Computed values

PET-MAD-S 1.6 (machine-learned potential) gives AlCl4F4Rb2Sc [I4/mmm, #139] an average volume per atom of 21.1 A^3/atom.
HSE12s gives Sr2IrCdIn [Cm] an average volume per atom of 29.2 A^3/atom.
DFT-PBEsol predicts that MnNbRu2 [C2/m, #12] has an average volume per atom of 14.2 A^3/atom.
DFT-r2SCAN predicts that CoTi4Zn3 [P4/mmm, #123] has an average volume per atom of 14.6 A^3/atom.
MACE-MPA-0 (machine-learned potential) predicts that CrIr3 [P6_3/mmc, #194] has an average volume per atom of 13.8 A^3/atom.
DFT-r2SCAN gives Co4NiIn5 [P4/mmm] (remark: doubtful) an average volume per atom of 15.1 A^3/atom.
rev-vdW-DF2 predicts that Ge2TeS6 [C2/m] has an average volume per atom of 21.7 A^3/atom.
PBE0 gives Ga4SnSb2Te [Fmm2] an average volume per atom of 29.3 A^3/atom.